Q: What does rev-vdW-DF2 give for an ordered monolayer of C6H6O (R-OH → RO* + ½ H2, R = phenyl) on bare RuAl(110) surface (molecules packed at 3.19 per nm², 2 to a cell) (remark: not checked against measurements; r2SCAN+rVV10's magnetism here may be an artefact; a ring has leant over, and binds through its carbons)?
A: The SAM formation energy per molecule vs the unfunctionalized surface and gas-phase precursor (negative if exothermic) is -1.52 eV and the SAM formation energy per area vs the unfunctionalized surface and gas-phase precursor (favorable when negative) is -4.8 eV/nm².

Q: What does ωB97M-V/SMD//B3LYP-D4 give for the aqueous cleavage of the W-O bond of WO2(OH)-OWO2OH (a cluster model of WO3) by H2O2 (keeping its O-O bond) (3 further explicit waters, etchant at 1 mol/L, a path on which the metal first binds the new group) (remark: this method missed its lab check; the metal has fewer neighbors than in many solids, so may react far more easily than its film; the metal may hold too few waters; ωB97M-V's barriers on metals are below measured ones; forms with a further bridge, which can be much lower, were left out)?
A: The largest free energy barrier at 25 °C measured from the reactants or any preceding minimum is 58.4 kJ/mol and the base-10 logarithm of the per-bond Eyring rate in s⁻¹ at 25 °C and an etchant concentration of 1 mol L⁻¹ is 2.6.

Task: estimate the r2SCAN with a full core hole result for an O atom (neighbours Ga at 1.81 Å (which has 4 O), Zn at 1.91 Å (4 O), Zn at 1.94 Å (4 O)) in non-crystalline Ga-Zn oxide of metal composition Ga:Zn = 2:1 (defect-free, melt-quenched sample 1, broadened by 1 eV, energy scale aligned to the experimental peak of ZnO) (remark: not checked against measurements; a learned potential made the glass).
Answer: X-ray absorption cross-section σ at O K-edge peak 1 of 3 1.05 Mb, cross section at the 2nd of 3 maxima in the O K-edge NEXAFS 0.92 Mb and O K-edge absorption cross section at the 3rd of 3 peaks 0.40 Mb

Task: estimate the r2SCAN on HSE06 geometries result for the C–Ga complex (C_O–Ga_In) in bixbyite In2O3 (charge +3, spin 1/2, on the In site with 6 O at a mean 2.19 Å, about C1 symmetry, nucleus: In with 5 O at 2.09 to 2.31 Å, 3.4 Å from the atom with the most spin) (remark: probably depends on the cell's size).
Answer: quadrupolar coupling constant C_Q of ¹¹⁵In 215 MHz and spin density integrated over the atom's Voronoi cell 0.011 electrons

Q: What does r2SCAN+rVV10 give for the reaction S(g) → S(surface) on initially bare Ag(111), after adsorbing 4.6 S per nm² (0.86 nm² cell) (remark: this method missed its lab check; a rebuilt layer, which a real surface needn't reach)?
A: The avg. reaction energy, zero to current coverage is -3.82 eV.

Q: What does r2SCAN with half a core hole give for an O atom (neighbours Ga at 1.80 Å (which has 4 O), Ga at 1.91 Å (5 O), In at 2.08 Å (5 O)) in amorphous In-Ga-Zn oxide (In:Ga:Zn = 4:1:1) (defect-free, quenched sample 6, 1 eV broadening, energy scale calibrated to ZnO's measured peak) (remark: such values missed their lab check; a learned potential made the glass)?
A: The photon energy at which the O K-edge absorption cross section first reaches 0.25 Mb is 532.34 eV, the O K-edge absorption centroid position in the 528–548 eV window is 539.32 eV, the photon energy of the 1st of 3 absorption maxima at the oxygen K edge is 535.0 eV, the energy position of oxygen K-edge XANES peak 2 of 3 is 537.4 eV and the O K-edge photoabsorption peak location (no. 3 of 3) is 541.0 eV.

Task: estimate the r2SCAN+rVV10 result for a V monomer on Rh(111) (remark: this method missed its lab check on metal adatoms; the slab's magnetism may be an artefact).
Answer: E_ad, free-atom reference (negative for exothermic adsorption) -4.942 eV

Q: What does DFT-PBEsol give for the band of the wag of H bonded to Mo and Si (one mode per cell) at the reacting site before the step Cl* + SiH3* → SiH3Cl (earlier: SiH3Cl dissociates at its bond to Cl) on pristine Mo(110) (cell area 1.1 nm²) (remark: not checked against measurements)?
A: The infrared intensity I_⊥ (per cell, field perpendicular to the surface plane) is 0.0 km/mol.

Q: What does r2SCAN+rVV10 give for monoclinic (P21/c) ZrO2 with Ce on 12.5% of the cation sites, with the dopants filling adjacent cation planes in turn, normal to the polar phase's a axis (stress-free, Zr28Ce4O64 cell) (remark: not checked against measurements)?
A: The ε_∞ (mean) is 5.13.

Q: What does r2SCAN+rVV10 give for the etch step *AlBr + *O + HBr(g) → *AlBr-Br + *O-H (HBr splitting its H-Br bond; once the site has reacted with 1 HBr) on pristine α-Al2O3(0001) (1.37 nm² surface cell) (remark: not checked against measurements)?
A: The E_ads = E(surface + reactant) − E(surface) − E(reactant) is -1.00 eV.

Q: What does r2SCAN+rVV10 give for the reaction Si-O + NH3 → Si-NH2 + H-O of one molecule with one Si-O bond in amorphous ZrSiO4 (at one 1.64 Å bond picked as typical, with the attacked Si bonded to 4 O, and the leaving O to 2 Si at an angle of 120° to the bond, in the product) (remark: a learned potential made the glass; other bonds change too)?
A: The Si–O distance (attacked atom to leaving atom) is 3.02 Å, the distance from the molecule-derived N to the attacked Si site is 1.76 Å, the d(N_molecule–H_transferred) is 3.30 Å and the leaving O–transferred H separation is 0.97 Å.

Task: estimate the r2SCAN on HSE06 geometries result for interstitial Mn in diamond-cubic Ge in Fd-3m (at the measured lattice, charge +1, spin 2, about C3v symmetry, nucleus: Ge with 4 Ge at 2.43 to 2.51 Å and 1 Mn at 2.59 Å, 2.59 Å from the atom with the most spin, mean of 3 alike).
Answer: spin density integrated over the atom's Voronoi cell 0.023 electrons

Q: What does RPBE give for a single Fe adatom at a type-A step edge (square microfacet) of Pt(111) (remark: the same calculation in r2SCAN+rVV10 missed its lab check on barriers)?
A: The terrace migration energy for hopping, upper terrace is 0.189 eV, the edge-diffusion activation barrier at the lower step edge (hop mechanism) is 0.748 eV, the step-descent barrier by hopping, from the upper step edge is 0.491 eV, the Schwoebel barrier for hopping over the step edge (descent saddle less terrace saddle) is 0.211 eV, the step-descent barrier by exchange, from the upper step edge is 0.288 eV and the ΔE_ES for the exchange mechanism, E_TS(descent) − E_TS(terrace) is 0.008 eV.

Q: What does LAK on r2SCAN geometries give for a Ga atom (bonded to 4 O at 1.83 to 1.89 Å) (the higher in coupling of 2 such) in non-crystalline In-Ga oxide of metal composition In:Ga = 2:1 (no defects, quench #3) (remark: such values missed their lab check; a learned potential made the glass)?
A: The ⁷¹Ga C_Q is 16.2 MHz.

Task: estimate the r2SCAN + harmonic transition-state theory result for an added bromine atom in amorphous Ta36Si14N50 (averaged over cells, tunneling neglected) (remark: not checked against measurements; a most stable site has a host atom moved to another place, and a lower one may have been missed; one hop may have a higher saddle; an unconverged hop may be higher; mostly host atoms move at a saddle, so the prefactor is poor; leaves out a cell with no converged saddle; for H in metallic glasses such barriers are mostly above the measured ones; a learned potential made the glass; may be off by several orders of magnitude).
Answer: log₁₀ D (D in m²/s) at 25 °C -85.7, log₁₀ D (D in m²/s) at 100 °C -70.0 and log₁₀ D (D in m²/s) at 400 °C -42.1

Task: estimate the HSE06-D3(BJ)//r2SCAN+rVV10 result for the reaction NH2* + MeOH → OMe* + NH3 (surface group's replacement) on amorphous Si2N2O with 1.7 NH2, 3.4 OH and 3.4 NH per nm² (1.18 nm² supercell) (remark: not checked against measurements; a more strongly bound state lies off this path; its edge-sharing tetrahedra may be unusually reactive; one patch of a glass that a learned potential made; the gas binds more strongly elsewhere, from where a barrier would be higher).
Answer: energy barrier relative to the adsorbed reactants 1.21 eV

Task: estimate the LAK on r2SCAN geometries result for an O atom (bonded to 1 In and 3 Zn; 3.44 Å from the defect) at an O vacancy with one H 2.6 Å away (charge -1; as H on metal; the missing O was bonded to 3 In and 1 Zn; the metals nearest to the vacant site are In at 1.8 Å, Zn at 2.3 Å, In at 2.3 Å, In at 2.6 Å and Zn at 2.8 Å) in amorphous phase of In-Ga-Zn-O with 2:1:3 cation stoichiometry (remark: such values missed their lab check; a learned potential made the glass; it may ionize in a larger cell; metals trap two of the electrons, and in HSE06 such forms are almost never as stable as charge +1).
Answer: NQCC C_Q for ¹⁷O 2.43 MHz

Q: What does DFT-HSE06 give for Zn_i migration in zinc-blende GaAs in F-43m (path: the lowest for long-range travel, charge 0) (remark: a rival form or path lies close; the same calculation in r2SCAN missed its lab check)?
A: The volume of migration, defined as +∂E_m/∂p is -0.1 Å3, the dE_m/dε for in-plane biaxial strain, (001) plane (ε > 0 in tension, min. over orientations) is -25 meV/%, the highest slope of migration energy vs. tensile biaxial strain in the (001) plane among hop orientations is 52 meV/%, the lower limit over orientations of the slope of hopping barrier versus tensile strain, uniaxial loading along [110] is -20 meV/% and the max. dE_m/dε over orientations (uniaxial stress ∥ [110], tensile ε > 0) is 32 meV/%.

Q: What does DFT-r2SCAN give for Y impurity at the fcc-Cu Σ13(320)[001] STGB (Cu substitutional site, 1.7 Å off the boundary plane, 1 solute/0.69 nm²) (remark: this method missed its lab check)?
A: The segregation energy ΔE_seg from a bulk Cu substitutional site (negative if bound) is -1.37 eV.

Task: estimate the r2SCAN with a full core hole result for an O atom (neighbours Ga at 1.87 Å (which has 4 O), In at 2.09 Å (6 O), In at 2.22 Å (6 O)) in amorphous InGaZnO4 (defect-free, quenched sample 8, 1 eV broadening, energy scale calibrated to ZnO's measured peak) (remark: such values missed their lab check; a learned potential made the glass).
Answer: photon energy at which the O K-edge absorption cross section first reaches 0.25 Mb 531.51 eV, O K-edge absorption centroid position in the 528–548 eV window 538.54 eV, photon energy of the 1st of 3 absorption maxima at the oxygen K edge 533.1 eV, energy position of oxygen K-edge XANES peak 2 of 3 537.0 eV and O K-edge photoabsorption peak location (no. 3 of 3) 545.2 eV

Task: estimate the r2SCAN+rVV10 on rev-vdW-DF2 geometries result for an ordered monolayer of C6H6O (R-OH → RO* + ½ H2, R = phenyl) on bare W(110) (remark: not checked against measurements; a small difference, which magnifies errors; at one density or more, a ring has leant over, and binds through its carbons).
Answer: grafting energy per additional molecule between grafting densities of 3.54 and 4.04 nm⁻² (negative = favourable) -5.4 eV and grafting energy per additional molecule between grafting densities of 4.04 and 4.72 nm⁻² (negative = favourable) -1.4 eV

Task: estimate the ωB97M-V/C-PCM//B3LYP-D4 result for water-induced Zr–O bond scission in aqueous Zr(OH)3-OZr(OH)3 (a molecular model of ZrO2) (extra explicit H2O: 6, medium: pure water, reaction: hydrolysis) (remark: this method missed its lab check; includes the metal's uptake of water; the metal may hold too few waters; forms with a further bridge, which can be much lower, were left out).
Answer: free energy of the pre-reaction complex with respect to the isolated reactants at 25 °C -149.0 kJ/mol, free energy barrier to Zr–O bond breaking measured from the isolated reactants at 25 °C -89.9 kJ/mol and G_rel of the product complex (25 °C, reference: infinitely separated reactants) -117.2 kJ/mol

Task: estimate the harmonic transition-state theory on rev-vdW-DF2 result for the reaction Ru(Me-amd)2(CO)2* + H* → Ru(Me-amd)(CO)2* + HMe-amd* on Ru(0001) precovered with 5.0 H per nm² (1.59 nm² cell, HMe-amd: N,N'-dimethylacetamidine, Me-amd: N,N'-dimethylacetamidinate) (remark: this method missed its lab check on clean surfaces' barriers; the barrier may be far too high, as the path may not begin at the reactant's lowest pose; the saddle has no imaginary mode on a rigid slab; the search may have missed a lower arrangement of the layer; the barrier may be too low, as DFT didn't follow the whole path; DFT didn't follow the whole path; may be too fast, as any rise to the separated fragments isn't counted).
Answer: log10 of the forward rate constant in s⁻¹ at 200 °C, per site at unit coverages -2.9, log10 of the forward rate constant in s⁻¹ at 300 °C, per site at unit coverages 0.2 and log10 of the forward rate constant in s⁻¹ at 400 °C, per site at unit coverages 2.4

Q: What does DFT-HSE06 give for Mg on the Hf site (Mg_Hf) in t-HfO2 (remark: the host's gap may be too narrow)?
A: The transition level ε(2+/0) measured from the VBM is 1.59 eV and the transition level ε(2+/0) measured down from the CBM is 4.74 eV.